Calculated properties

[r2SCAN meta-GGA] In₂TeP in R-3m, selenium substitutional on phosphorus, on 1 of 7 sublattice sites: cell parameter a = 4.129 Å, cell length c = 20.54 Å, mean dopant-site bond length (CN = 6) = 2.929 Å, atomic volume change ΔΩ/Ω_0 = 1.368 %
[r2SCAN meta-GGA] tantala (Ta₂O₅) in Pbam, zirconium substitutional on tantalum, on 1 of 8 sublattice sites: cell parameter a = 5.877 Å, unit cell dimension b = 12.17 Å, cell length c = 3.674 Å, mean dopant-site bond length (CN = 5) = 2.034 Å, atomic volume change ΔΩ/Ω_0 = 8.554 %
[DFT (PBEsol)] LiPdAgIn in F-43m: cell parameter a = 6.370 Å, ρ_calc = 8.637 g/cm3, average nearest-neighbor distance ⟨d_NN⟩ = 2.758 Å, min. internuclear distance = 2.758 Å
[rev-vdW-DF2] TiMoTe4 in P-6m2, Sb substituting for Mo, 1 in 4: cell parameter a = 3.729 Å, cell length c = 13.54 Å, mean dopant-site bond length (CN = 6) = 2.965 Å, atomic volume change ΔΩ/Ω_0 = 4.211 %
[r2SCAN meta-GGA] Li₂CdPb in Fm-3m, indium substitutional on cadmium, on 1 of 8 sublattice sites: cell parameter a = 6.803 Å, mean dopant-site bond length (CN = 8) = 2.982 Å, atomic volume change ΔΩ/Ω_0 = 0.369 %
[DFT (PBEsol)] TaNbO5 in P2/m: cell parameter a = 5.661 Å, unit cell dimension b = 3.550 Å, cell length c = 12.00 Å, ρ_calc = 4.872 g/cm3, average nearest-neighbor distance ⟨d_NN⟩ = 1.849 Å, angle β between the conventional lattice vectors a and c = 90.05 deg
[DFT (PBEsol)] MgZnAl₄O₈ in F-43m, nitrogen substitutional on oxygen (next to 3 Al and 1 Mg), dopant: N, 3.12%: cell parameter a = 8.115 Å, mean dopant-site bond length (CN = 4) = 1.948 Å, atomic volume change ΔΩ/Ω_0 = 0.506 %
[DFT (PBE)] Si₄Ge₃C in P-43m, aluminum substitutional on silicon, on 1 of 16 sublattice sites: cell parameter a = 5.308 Å, average distance from the impurity site to its closest neighbour = 2.083 Å, atomic volume change ΔΩ/Ω_0 = 0.515 %
[DFT (PBEsol)] Fe₂CoMn₂ in I4mm: cell parameter a = 2.773 Å, cell length c = 14.19 Å
[DFT (PBE)] GeCr₂SiSe₆, freestanding sheet: cell parameter a = 6.320 Å, thickness between the outermost atoms = 3.252 Å
[DFT (PBE)] ordered Na₀.₅Li₀.₅C in Imm2, beryllium substitutional on lithium, on 1 of 8 sublattice sites: cell parameter a = 4.176 Å, unit cell dimension b = 4.976 Å, cell length c = 6.087 Å, mean dopant-site bond length (CN = 2) = 1.673 Å, atomic volume change ΔΩ/Ω_0 = 2.031 %
[DFT (PBEsol)] ordered Ta₀.₅Nb₀.₅Cr₂ in F-43m, vanadium substitutional on tantalum, on 1 of 4 sublattice sites: cell parameter a = 6.834 Å, mean dopant-site bond length (CN = 16) = 2.845 Å, atomic volume change ΔΩ/Ω_0 = -1.157 %
[DFT (PBE)] cubic zinc selenide: cell parameter a = 5.740 Å; vs lab value: a = 5.669 Å (300 K)
[DFT (PBEsol)] ordered AlP₀.₅As₀.₅ in R3m, magnesium substitutional on aluminum (next to 3 As and 1 P), biaxially strained by +0.5% in the (0001) plane ({111} in cubic notation), substituted fraction 1/14: cell parameter a = 3.961 Å, cell length c = 19.50 Å, mean dopant-site bond length (CN = 4) = 2.540 Å, atomic volume change ΔΩ/Ω_0 = 1.074 %
[DFT (PBEsol)] Al2CS in R3m: cell parameter a = 3.438 Å, cell length c = 18.05 Å
[DFT (PBEsol)] Cr₃Ga in Pm-3n, zinc substitutional on gallium, on 1 of 8 sublattice sites: cell parameter a = 4.532 Å, mean dopant-site bond length (CN = 12) = 2.527 Å, atomic volume change ΔΩ/Ω_0 = -0.140 %
[DFT (PBE)] Zn2TeSe in P-4m2: cell parameter a = 4.220 Å, cell length c = 5.949 Å, ρ_calc = 5.287 g/cm3, average nearest-neighbor distance ⟨d_NN⟩ = 2.553 Å, mean separation ⟨d⟩ between zinc and its 4 closest neighbors = 2.583 Å
[r2SCAN meta-GGA] MgZn₂O₃ in Imm2, manganese substitutional on zinc, dopant: Mn, 25%: cell parameter a = 3.249 Å, unit cell dimension b = 9.731 Å, cell length c = 4.575 Å, mean dopant-site bond length (CN = 4) = 2.040 Å, atomic volume change ΔΩ/Ω_0 = 1.859 %
[DFT (PBE)] Hf3ZrO8 in Pmm2: cell parameter a = 3.610 Å, unit cell dimension b = 7.217 Å, cell length c = 5.248 Å
[DFT (PBEsol)] NbZrCN in P4/mmm: cell parameter a = 3.174 Å, cell length c = 4.531 Å, ρ_calc = 7.643 g/cm3, average nearest-neighbor distance ⟨d_NN⟩ = 2.245 Å, min. internuclear distance = 2.245 Å
[DFT (PBE)] Zr₂VN₃ in P-3m1: cell parameter a = 3.178 Å, cell length c = 15.13 Å
[DFT (PBEsol)] ZnSnCTe in R3m: cell parameter a = 3.810 Å, cell length c = 20.11 Å, ρ_calc = 6.377 g/cm3, average nearest-neighbor distance ⟨d_NN⟩ = 2.207 Å, min. internuclear distance = 2.002 Å
[PBE+D3(BJ)] WMoS3Se in P3m1: cell parameter a = 3.181 Å, cell length c = 12.27 Å
[PBE+D3(BJ)] In4TeSeS2 in P3m1: cell parameter a = 4.031 Å, cell length c = 16.70 Å
[r2SCAN meta-GGA] Zr2N in P42/mnm, O substituting for N, 12.5% O: cell parameter a = 5.414 Å, cell length c = 3.302 Å, mean dopant-site bond length (CN = 6) = 2.289 Å, atomic volume change ΔΩ/Ω_0 = -0.146 %
[DFT (PBEsol)] Ga5AlSb6 in P2: cell parameter a = 6.124 Å, unit cell dimension b = 6.124 Å, cell length c = 9.671 Å
[DFT (PBEsol)] silver (Ag), (0001) thin film, ≈7-Å-thick layer: cell parameter a = 2.852 Å, average nearest-neighbor distance ⟨d_NN⟩ = 2.852 Å, thickness between the outermost atoms = 4.667 Å
[DFT (PBEsol)] CuGaSTe in R3m: cell parameter a = 3.975 Å, cell length c = 19.65 Å
[DFT (PBE)] ZnSiCl₆, freestanding sheet: cell parameter a = 6.106 Å, average nearest-neighbor distance ⟨d_NN⟩ = 2.269 Å, thickness between the outermost atoms = 2.628 Å, mean separation ⟨d⟩ between silicon and its 6 closest neighbors = 2.240 Å
[PBE+D3(BJ)] WMoS₂Se₂ in P-6m2, arsenic substitutional on sulfur, on 1 of 8 sublattice sites: cell parameter a = 3.231 Å, cell length c = 12.27 Å, mean dopant-site bond length (CN = 3) = 2.535 Å, atomic volume change ΔΩ/Ω_0 = -0.188 %
[DFT (PBEsol)] ilmenite-type zinc metastannate in R-3, bismuth substitutional on tin, on 1 of 8 sublattice sites: cell parameter a = 5.350 Å, cell length c = 14.07 Å, mean dopant-site bond length (CN = 6) = 2.236 Å, atomic volume change ΔΩ/Ω_0 = 1.557 %
[DFT (PBEsol)] hexagonal cadmium selenide, bismuth substitutional on selenium, on 1 of 18 sublattice sites: cell parameter a = 4.313 Å, cell length c = 7.117 Å, mean dopant-site bond length (CN = 4) = 2.812 Å, atomic volume change ΔΩ/Ω_0 = 1.465 %